Task: estimate the rev-vdW-DF2 result for Mo(CH2CHCH2)Cp(CO)2 adsorbed on Mo(111) (remark: some starts fell apart, so it may be short-lived).
Answer: change in zero-point energy upon adsorption -0.18 eV and change in work function due to adsorption of one adsorbate per 1.55 nm² -0.45 eV

Task: estimate the r²SCAN result for vacancy-mediated migration of palladium in TaB2 [No. 191] (on Ta's site, paired with a vacancy of Ta) (remark: not checked against measurements; the ideal crystal is unstable in this method; activation energies built on it missed their lab check).
Answer: activation energy for migration within the (001) plane 5.11 eV, upper bound on the migration barrier for three-dimensional diffusion 7.71 eV and E_saddle,max (solute hops) − E_min (solute–vacancy pair) 0.51 eV

Task: estimate the rev-vdW-DF2 result for the reaction Ir(EtCp)(chd)* → Ir(cyclo[CH2CHCHCHCHCH])(EtCp)* + H* on Ir(111) precovered with 1.2 (EtCp) per nm² (1.61 nm² cell, chd: 1,3-cyclohexadiene) (remark: this method missed its lab check on clean surfaces' barriers).
Answer: transition-state energy relative to the adsorbed reactant 0.68 eV and change in transition-state energy from the clean surface, with both energies relative to the gas 0.45 eV

Task: estimate the r²SCAN result for an O atom (bonded to 3 In; 2.53 Å from the defect) at an O vacancy (charge +2; the missing O was bonded to 2 In and 2 Zn; nearest metals Zn at 2.1 Å, Zn at 2.2 Å, In at 2.3 Å, In at 2.8 Å and In at 3.3 Å) in amorphous indium-zinc oxide (1:1 In:Zn) (remark: not checked against measurements; a learned potential made the glass; without the cell's charged background, about 0.2 eV higher per unit of positive charge; with the core hole its sign may differ).
Answer: O 1s BE shift (initial state only) vs. mean O BE of the defect-free film -0.01 eV and initial-state O 1s core-level binding energy shift relative to the same atom in the defect-free structure 0.45 eV

Q: What does RPBE at r2SCAN's lattice give for the silicon-vacancy pair (Si(B)–V(B)) in zinc blende BN (charge 0, Cs symmetry)?
A: The mean Si–N distance (defect Si to 2 N neighbours) is 1.668 angstrom.

Q: What does PBE0-D3(BJ) on r2SCAN+rVV10 geometries give for the reaction Ge-Ge + HF → Ge-F + H-Ge of one molecule with one Ge-Ge bond in amorphous GeSe (lowest found in a search over such bonds) (remark: the same calculation in r2SCAN+rVV10 missed its lab check on reaction energies; a learned potential made the glass)?
A: The reaction energy relative to the gas-phase molecule and the pristine glass (negative = exothermic) is -0.06 eV.

Task: estimate the HSE06 result for the vacancy-fluorine pair (V(Ca)–F(i)) in fluorite CaF2 (in its lowest form at each charge) (remark: the supercell may bias an open shell's anisotropy; not checked against measurements).
Answer: minimum principal component of the elastic dipole tensor, charge state -2, Fermi level at the valence band maximum (positive for expansion) 9.8 eV, median eigenvalue of Pij for q = -2 and EF = Ev (positive = lattice expansion) 13.4 eV and largest principal value of the elastic dipole tensor in charge state -2 with the Fermi level at the VBM (positive for lattice expansion) 13.4 eV

Task: estimate the PBEsol on r2SCAN geometries result for a-SiOₓ with x = 1.5 and one extra W atom (Fermi level at mid-gap) (remark: not checked against measurements; the glass is a bond-switching model; no lower charge was tried).
Answer: thermodynamically stable charge state 0.00 e